Calculated properties

crystal	space group	system	functional	remark	result	expt.
Co2SiO4	I41/amd	Al substituting for Si, 1 in 4	AM05	doubtful: it includes the strain energy of another functional's geometry	energy of substitution 0.10 eV	-
Cd5S3Se2	Cm	(010) surface, 4.3 Å film	PBE	-	E_surf 0.25 J/m^2	-
Bi2In2Ni3(001)	C2/m, #12	10.5 Å thick	PBE	-	E_vac − EF 3.88 eV	-
β-Ge3N4	P63/m, #176	V_Ge⁰ defect, 28 atoms/cell	PBEsol0	doubtful	calculated maximum gap around the Fermi energy 2.046 eV	-
CuSnO2	P4mm, #99	two-dimensional (2D) nanosheet, thickness of 2 layers	LDA	doubtful	DOS near EF (about ±0.2 eV) 0.364 states/eV per atom	-
AlLaO3	Imma, #74	Zr_La defect, 1/8 substitution	PBE	doubtful: it includes the strain energy of another functional's geometry	energy of substitution 3.49 eV	-
TaHfSe4	-	Bi_Se defect (next to 2 Hf and 1 Ta) in a sheet, 6.25% Bi-doped	LDA	doubtful	E_vac − EF 5.25 eV	-
RuNi	-	(101) film, about 8 Å thick ({111} on the underlying cubic axes), with Al for the outermost Ni	PBE	-	DOS near EF (about ±0.2 eV) 1.227 states/eV per atom	-
TiWO4	P21/c, #14	-	PBEsol	-	cell length a 5.558 Å; b-axis lattice constant 4.752 Å; c-axis length 5.572 Å; ρ_calc 7.574 g/cc; avg. NN distance rNN 1.970 Å; lattice parameter β (conventional cell) 118.2 degrees	-
TaHfBa2O6	P4/mmm, #123	Cl_O defect (next to 1 Hf and 1 Ta), 1/18 substitution	LDA	doubtful: it includes the strain energy of another functional's geometry	energy of substitution 5.20 eV	-
MoSTe	P-3m1	-	PBE+D3(BJ)	-	cell length a 3.311 Å; c-axis length 25.83 Å	-
Mo3ReSb2S4	Pm, #6	-	PBE	-	average distance between Mo and its 3 nearest neighbours 2.367 Å; average distance between Re and its 3 nearest neighbours 2.343 Å	-
orthorhombic MgSiN2	Pna21, #33	V_N⁰ defect (site 1 of 2), 32 atoms/cell	PBEsol	-	largest atomic shift in the host crystal 0.154 Å	-
ZnSiCS	R3m, #160	-	PBE+D3(BJ)	-	DOS near EF (about ±0.4 eV) 0.220 states/eV per atom	-
Ni2Fe3(100)	C2/m, #12	5.7 Å thick	PBEsol	-	E_surf 2.49 J/m^2	-
skippenite (Bi2Se2Te)	R-3m	-	r2SCAN+D3(BJ)	-	cell length a 4.235 Å; c-axis length 29.78 Å	a = 4.183, c = 29.12 Å (skippenite)
D019 WCo3	P63/mmc	(0001) surface, 4.1 Å film	PBE	-	magnetization M 0.48 Bohr magnetons per atom	-
HfSSe	P3m1, #156	two-dimensional (2D) nanosheet, thickness of 2 layers	PBE+D3(BJ)	-	E_vac − E_VBM 5.70 eV	-
Sn2ZrS6	-	Sb_Sn defect in a sheet, 1/6 substitution	PBE	-	E_vac − EF 6.04 eV	-
ZrTiNbN3	I4mm	neutral N vacancy (next to 1 Nb, 4 Ti and 1 Zr), under -1% of biaxial strain in the (001) plane, 30-atom cell, from the pure elements	PET-MAD-S 1.6 (machine-learned potential)	-	defect formation energy 2.32 eV	-
TaSiC2	R3m	-	r2SCAN	-	DOS near EF (about ±0.2 eV) 0.369 states/eV per atom; average Fermi velocity 3.712 10⁵ m/s	-
TiZr2HfSi4	Pm, #6	-	PBE	-	DOS near EF (about ±0.4 eV) 0.353 states/eV per atom	-
AlScN2(110)	P4/mmm, #123	6.5 Å thick	PBE	-	electron affinity 2.41 eV	-
Ba2ZrSnO6	Fm-3m	neutral Sn-on-Zr antisite, 40-atom cell, from the pure elements	MACE-MPA-0+D3(BJ) (machine-learned potential)	-	defect formation energy 5.45 eV	-
SiGe	Cm	(010) surface, 3.9 Å film, hydrogen-capped	PBE	doubtful: it includes the strain energy of another functional's geometry	surface energy γ relative to the bulk crystal and gas-phase H2 0.227 J/m^2	-
AlRu2Ge	P4/mmm, #123	-	PBE	-	ρ_calc 9.203 g/cc; avg. NN distance rNN 2.605 Å; average distance between Ge and its 8 nearest neighbours 2.605 Å; average distance between Al and its 8 nearest neighbours 2.605 Å	-
Na2Be2O3	P21/c	(001) surface, 12.3 Å film	r2SCAN	-	E_vac − E_VBM 4.84 eV	-
Re2SiGe(100)	P21, #4	14.6 Å thick	PET-OMat-S (machine-learned potential)	-	E_surf 1.75 J/m^2	-
AlSb	F-43m, #216	Al_i⁰ defect, 54-atom cell, Sb-rich growth conditions	PBE+D3(BJ)	-	defect formation energy 2.44 eV	-
HfZrSnSe6	P3m1	Bi substituting for Se (site 6 of 6), 1 in 24	HSE06	doubtful	total spin magnetic moment of the cell 0.000 Bohr magnetons; maximum local spin moment 0.000 Bohr magnetons	-
wurtzite MgO	P63mc	(11-20) surface, 5.0 Å film	PBE	-	E_surf 1.35 J/m^2	MgO (Fm-3m): mean surface energy = 1 J/m² (298 K, in vacuum)
LuCsS2	R-3m, #166	-	MACE-MPA-0 (machine-learned potential)	-	volume 28.2 Å³/atom	-